First-principles data

Zn5SnSi [P4/mmm] | SevenNet-0 (machine-learned potential) | lowest optical phonon at the zone centre (negative if imaginary) -28.54 cm⁻¹
AgAuZr2 [I4/mmm, no. 139] | PBEsol | lowest optical phonon at the zone centre (negative if imaginary) 95.90 cm⁻¹ | resistivity from phonons at 300 K (in the basal plane) 19.54 μΩ cm | resistivity from phonons at 300 K (along c) 23.41 μΩ cm | electron-phonon coupling constant λ 0.762 | electrons' mean free path at 300 K 3.675 nm
Ti2Si3 [Fdd2, no. 43] | PET-OMAD-S (machine-learned potential) | lowest optical phonon at the zone centre (negative if imaginary) 144.4 cm⁻¹
β-Cu3Ti | r2SCAN | lowest optical phonon at the zone centre (negative if imaginary) 116.1 cm⁻¹
D022 VPt3 [I4/mmm], +3% biaxial strain in the (100) plane, other dimensions held | MEAM (force field) | lowest optical phonon at the zone centre (negative if imaginary) 98.03 cm⁻¹
ZnCa2AsSb [Cmc2_1, no. 36] | PBEsol | lowest optical phonon at the zone centre (negative if imaginary) 58.47 cm⁻¹
BaZn2GeGa [I4mm] | r2SCAN | lowest optical phonon at the zone centre (negative if imaginary) 64.31 cm⁻¹
Y3Al2InN6 [C2/m], on the lattice of Y3Sc2InN6 | r2SCAN+D3(BJ)-ATM | lowest optical phonon at the zone centre (negative if imaginary) -314.1 cm⁻¹ | mean electronic relative permittivity 7.719 | long-wavelength refractive index (mean over directions) 2.778
AuAlS2 [R-3m] | LDA | lowest optical phonon at the zone centre (negative if imaginary) 79.83 cm⁻¹
Cr3Si-type RhNb3, +1.5% biaxial strain in (001), no Poisson relaxation | PET-MAD-S 1.6 (machine-learned potential) | lowest optical phonon at the zone centre (negative if imaginary) 112.9 cm⁻¹
RuMnHf2 [Fm-3m, no. 225] | PBEsol | lowest optical phonon at the zone centre (negative if imaginary) 161.5 cm⁻¹
Zr2Si [I4/mcm] | PET-OMat-S (machine-learned potential) | lowest optical phonon at the zone centre (negative if imaginary) 140.3 cm⁻¹